Simulation summary

amorphous form of InGaZnO₄, O atom (bonded to 1 In, 1 Ga and 1 Zn; to 1 In, 1 Ga and 2 Zn without the defect; 2.77 Å from the defect) at interstitial H (charge +1; as a hydroxyl; nearest metals Zn at 2.3 Å, Zn at 2.6 Å, Zn at 2.6 Å, Zn at 2.7 Å and Ga at 2.8 Å)
functional: HSE06 on r²SCAN geometries
remark: such values missed their lab check; a learned potential made the glass
quadrupole coupling C_Q of ¹⁷O: 4.10 MHz